[LAK on r2SCAN geometries] amorphous ternary oxide containing indium and gallium in a mole ratio of 3 to 1, O atom (bonded to 2 In and 1 Ga; to 3 In and 1 Ga without the defect; 3.07 Å from the defect) at an O vacancy holding one H (charge -1; as H on metal; the missing O was bonded to 2 In and 1 Ga; nearest metals In at 2.0 Å, In at 2.0 Å, In at 3.4 Å, In at 3.4 Å and In at 3.5 Å) (remark: such values missed their lab check; a learned potential made the glass; metals trap two of the electrons, and in HSE06 such forms are almost never as stable as charge +1): ¹⁷O quadrupolar coupling constant C_Q = 3.67 MHz
[r2SCAN+rVV10 on rescaled rev-vdW-DF2 geometries] substitutional Mo atom in the top layer of Ru(101̄1) (remark: the same calculation in rev-vdW-DF2 missed its lab check on pure metals): ΔE_sub (Mo from Mo(s), Ru to Ru(s)) = -0.17 eV, E_segr from a like site at 4.4 Å depth to this site (negative if exothermic) = 0.09 eV
[RPBE on r2SCAN geometries] N3 Ta4 (space group I4/mmm), Mo in solid solution, ordered structure, rich conditions bounded by elemental reservoirs or zero-cost vacancies, competing compounds excluded (remark: not checked against measurements; this route is in doubt): equilibrium Ea for interstitial diffusion from the ground-state site, Ta-rich = 9.59 eV, equilibrium Ea for interstitial diffusion from the ground-state site, N-rich = 9.68 eV
[rev-vdW-DF2] Ge(110) with adsorbed H covering the rest of the surface, band of the Ge-H stretch of GeH bonded to three Ge (3 modes per cell) at the reacting site after the step H2S(g) → SH* + H* (at two bonded surface atoms (bare Ge and bare Ge)), 1.4 nm² per periodic cell (remark: not checked against measurements; the product may have lower forms): infrared intensity I⊥ (per cell, field perpendicular to the surface plane) = 32 km/mol
[r²SCAN] (213̄1) twin boundary in hcp Hf (remark: not checked against measurements; may depend on the cell's size; the boundary is a wide layer): work of separation, W_sep = 3.27 J/m2
[r²SCAN] NiSi (space group Pnma), Sn on Ni's site: defect relaxation volume (192-site supercell) = 17.1 Å³, d_min(defect–Si) = 2.55 Å, Q_Bader(Sn), defect atom = 0.35 e
[optB88-vdW//rev-vdW-DF2] reaction AlH(N(CH3)2)* → AlH* + N(CH3)2* on Al-terminated θ-CuAl2(001) (remark: the same calculation in rev-vdW-DF2 missed its lab check; the surface itself rearranges): Ea from the adsorbed reactant = 0.99 eV
[HSE06 on r2SCAN geometries] zinc monoselenide (ZnSe) (space group F4̄3m), intrinsic-type stacking fault on the (111) plane, εzz = −3% (z ∥ plane normal), enthalpy at the corresponding fixed σzz (remark: not checked against measurements): fault energy per unit area = 20.4 mJ/m²
[r2SCAN+rVV10] wurtzite cadmium(II) sulfide, substitutional As impurity at the S site (remark: the spin is unsure): number of unpaired spins in charge state +3 = 0.0, number of unpaired spins in charge state 0 = 1, number of unpaired spins in charge state -1 = 0.0
[scalar-relativistic ωB97M-V] isolated neutral In–Ir atom pair, lowest electronic state found, relative to the separated-atom limit (remark: not checked against measurements): V(r = 0.9 Å) = 463.1 eV, V(r = 1 Å) = 292.2 eV
[r2SCAN-D4//ωB97X-D3(BJ)] unimolecular decomposition of TiOCl₂(g) to TiCl₂(g) and O(g) (remark: not checked against measurements): BDE(0 K) = 6.85 eV
[r2SCAN+rVV10] a shorted capacitor of tetragonal (P4mm) PbTiO3 (001) between Pt(001) electrodes, 17 cation planes thick, ending in TiO2, fcc Pt strained to fit the film, abrupt single-domain model, with Hf in place of all the outermost cations at its top interface (remark: not checked against measurements; such voltages were far off in lab checks, mostly with the wrong sign): top-minus-bottom electron barrier asymmetry at D = 0, expressed as a voltage = 0.31 V
[r2SCAN+rVV10] clean Si(001)-(2×1) surface with a nearby P atom in the nearest equivalent top site without a bond to the reaction site, reaction AsH3(g) → AsH2* + H* (dissociative adsorption) at the two atoms of one dimer (bare Si and bare Si), in-plane supercell area 2.36 nm² (remark: not checked against measurements): reaction energy relative to the separated reactants = -2.57 eV
[r²SCAN] ordered Hf₀.₅Zr₀.₅O₂ (space group Pc), complex of a substitutional C impurity at the O site and a substitutional Mg impurity at the Hf site, +2 charge state, polar o-phase, Hf and Zr ordered on alternate (001) planes, O site with O–Hf = 2.04–2.13 Å (×2) and O–Zr = 2.17 Å (×1) (remark: such values missed their lab check, which had only other elements): initial-state Hf 4f core-level shift ΔEB with respect to the perfect crystal for the atom at 2.9 Å from the defect centre = 0.11 eV, initial-state Zr 3d core-level shift ΔEB with respect to the perfect crystal for the atom at 3.1 Å from the defect centre = 0.32 eV, initial-state Zr 3d core-level shift ΔEB with respect to the perfect crystal for the atom at 3.7 Å from the defect centre = 0.67 eV
[RPBE ΔSCF on r2SCAN+rVV10 geometries] pristine C54 TiSi₂(001), As atom (bonded to 3 H, and to Ti of the surface) of intact adsorbed AsH3, at a coverage of 0.64/nm² (remark: not checked against measurements; the thin slab distorts; the surface is metastable, as it has a lower form; at best metastable, as a reacted form is lower): ΔBE(As 3d5/2) vs. As bonded to 3 H in gas-phase AsH₃, after adding the work function Φ of the adsorbate-free surface = -2.32 eV
[r2SCAN on HSE06 geometries] cassiterite (tin(IV) oxide), substitutional Mg impurity at the Sn site, charge -1, spin 1/2, about Cs symmetry, nucleus: Sn with 6 O at 2.01 to 2.14 Å, 2.14 Å from the atom with the most spin: net spin within the atom's Voronoi cell = -0.007 electrons
[HSE06 ΔSCF] a-Al₂O₃ on a-InGaZn₄O₇, In atom (bonded to 6 O at 2.13 to 2.32 Å; 0.7 Å into the amorphous InGaZn4O7 from the interface) in a stack (remark: atoms' shifts narrowly missed their lab check; one small model of the interface): In 3d binding energy shift relative to the average inside the amorphous InGaZn₄O₇ = 0.41 eV
[HSE06-D3(BJ)//r2SCAN+rVV10] clean InN(10-10), reaction H2O(g) → OH* + H* (dissociative adsorption; OH goes to the In atom and H to the N atom) at two bonded surface atoms (bare In and bare N), 1.61 nm² cell (remark: not checked against measurements): E_ads before reaction (negative = bound) = -0.82 eV, reaction energy relative to the separated reactants = -2.28 eV
[PBE0-D3(BJ)] gaseous Ru(EtCp)2: electric dipole moment = 0.52 D, highest occupied molecular orbital eigenvalue, ε_HOMO = -5.86 eV, calculated HOMO–LUMO gap = 5.69 eV, ZPE = 742.2 kJ/mol, standard molar entropy S°_m(298 K) = 488 J/(mol K), calculated harmonic wavenumber of the strongest IR absorption band = 3128 1/cm
[transition-state theory on r2SCAN+rVV10] non-crystalline TiO₂ with 4.1 surface OH groups per square nanometer, bis(ethylcyclopentadienyl)ruthenium adsorbed on a full inhibitor layer of butylphosphonic acid (bound by BuPO3H2 + OH* → PC4H10O3* + H2O; 3.4 per nm²), in-plane cell area 1.46 nm² (remark: not checked against measurements; one patch of a glass that a learned potential made; with estimated vibrations): Arrhenius activation energy of molecular desorption at 250 °C = 0.78 eV, log10 of the pre-exponential for desorption of the adsorbed molecule without reaction, in s⁻¹, at 250 °C = 18.2, log10 of the first-order rate constant for molecular desorption in s⁻¹ at 150 °C = 9.0, log10 of the first-order rate constant for molecular desorption in s⁻¹ at 250 °C = 10.8, log10 of the first-order rate constant for molecular desorption in s⁻¹ at 350 °C = 12.0
[r²SCAN] tungsten silicide (WSi₂) (space group I4/mmm), freestanding nanowire (growth direction [001], diameter 1.28 nm), modeled as a periodic W₂₅Si₅₀ cell of 75 atoms (remark: not checked against measurements): energy per atom relative to the bulk crystal at 0 K = 0.668 eV atom⁻¹, excess energy per unit nominal surface area at 0 K = 2.55 J/m2
[transition-state theory on HSE06-D3(BJ)//r2SCAN+rVV10] non-crystalline HfO₂ with 6.7 surface OH groups per square nanometer, reaction O-H* + MoCl5 → O-MoCl4* + HCl at a full inhibitor layer of 3-hexyne (bound by hexyne + H* → C6H11*; 2.5 per nm²), less one molecule per cell,, supercell area 1.19 nm², p_gas = 10 Pa (remark: not checked against measurements; from a constrained structure, not a true saddle; one patch of a glass that a learned potential made; the true top may be higher; with estimated vibrations): Arrhenius activation energy of the reaction from the adsorbed state at 400 °C = 0.52 eV, log10 of the forward rate constant from the adsorbed state (s⁻¹) at 400 °C = 9.0, log10 γ (γ = reaction probability per collision) at 400 °C = 0.0
[LDA on r2SCAN+rVV10 geometries] freestanding MgO thin film with (100) surfaces and 8 cation layers derived from the Fm-3m rocksalt structure, 2×2 supercell, 2 HF adsorbed on each surface per 35 Å² cell (remark: not checked against measurements): E_surf (mean of both faces, relative to the crystal and free HF at 0 K) = -0.17 J/m2, energy relative to the bulk rock salt (Fm-3m) phase and free HF at 0 K = -23.1 meV per cation, mean HF uptake energy per molecule, relative to the adsorbate-free film (negative if downhill) = -1.491 eV
[ωB97M-V/SMD//B3LYP-D4] reaction of the HF₂⁻ ion with Si(GeH₃)₂F-H (a cluster model of SiGe) in water that breaks the Si-H bond, extra explicit waters: 3, etchant: 1 M, mechanism: associative (remark: this method missed its lab check; no saddle was found, so a constrained structure stands in for it): activation free energy ΔG‡ from the isolated reactants to TS1 at 25 °C (H transfer with formation of the Si-F bond) = 26.6 kJ/mol
[r2SCAN+rVV10] clean (110) surface of Mo, reaction WCl4* → WCl3* + Cl* (further dissociation; following WCl5 → WCl4* + Cl*; the grafted W is bonded to four Mo of the surface), in-plane supercell area 1.12 nm² (remark: not checked against measurements; other bonds change too): Ea,rev = 0.61 eV
[RPBE//rev-vdW-DF2] loss of one H atom from adsorbed CH₃N to the surface, forming CH₂N* and H*, on Si-terminated TaSi₂(101̄2) (remark: not checked against measurements; the surface itself rearranges): reaction energy for separately adsorbed reactants and products = 0.54 eV
[r2SCAN on HSE06 geometries] sinoite (disilicon dinitride oxide), complex of a substitutional Al impurity at the Si site and a vacancy on the N sublattice, charge +1, spin 1/2, about C1 symmetry, nucleus: N with 3 Si at 1.69 to 1.75 Å, 3.23 Å from the atom with the most spin (remark: this charge is never the stable one; not fully relaxed; in a test radical the isotropic part was over 25% off the all-electron value): isotropic ¹⁴N hfcc = 12.8 MHz, nitrogen-14 anisotropic hyperfine parameter (A∥ − a)/2 = 4.99 MHz
[ωB97M(2)//PBE0-D3(BJ)] gas-phase reaction Co(iPr-amd)2 + HF → CoF(iPr-amd) + HiPr-amd, iPr-amd: N,N'-diisopropylacetamidinato (remark: not checked against measurements; the saddle lies below the separated products; the reactants first form a complex; the barrier from the reactants' complex may be much higher): HTS − ΣH(separated reactants) at 298 K, one step = -38.2 kJ/mol
[RPBE//rev-vdW-DF2] the reaction SiIOC(CH3)(CHC(CH3)(O))* → acac* + SiI* on Si-terminated PtSi(011) (axes b < a < c), acac: acetylacetonate (remark: not checked against measurements): reaction energy for separately adsorbed reactants and products = 0.38 eV
[r2SCAN with spin–orbit coupling + Boltzmann transport] Lu1 Pd2 Si2 (space group I4/mmm) (remark: the same calculation in r2SCAN missed its lab check): phonon-limited electrical resistivity along a at 673 K = 54.3 μΩ-cm, electron-phonon resistivity at 673 K along [001] = 23.5 μΩ-cm, direction-averaged phonon-limited resistivity at 673 K = 37.8 μΩ-cm
[LAK on r2SCAN geometries] amorphous In-Ga-Zn-O (In:Ga:Zn = 10:1:1), In atom (neighbours O at 2.09, 2.11 and 2.27 Å; nearest metal In at 3.20 Å; 2.19 Å from the defect) with the most spin in its sphere at an O vacancy (charge +1; the missing O was bonded to 3 In and 1 Zn; nearest metals In at 2.2 Å, In at 2.2 Å, Zn at 2.7 Å, In at 2.8 Å and Zn at 3.7 Å) (remark: not checked against measurements; a learned potential made the glass; the isotropic part lacks core polarization; this form is never the stable one in HSE06): isotropic ¹¹⁵In HFCC = 4710 MHz, ¹¹⁵In hyperfine coupling tensor principal component (smallest in magnitude) = 4617 MHz, principal ¹¹⁵In hyperfine coupling constant of intermediate magnitude = 4617 MHz, principal value of A(¹¹⁵In) with the largest magnitude = 4895 MHz
[r2SCAN+rVV10] pseudomorphic Mo overlayer on bare WC(0001)-W, overlayer coverage Θ = 1 monolayer: surface work function = 4.46 eV, d_min between first-ML atoms and substrate W = 2.57 Å, Bader partial charge per atom in the first layer = -0.05 e, magnitude of the Hirshfeld spin moment per top-layer atom = 0.00 μ_B, d-band center of the top layer relative to the Fermi level = -0.09 eV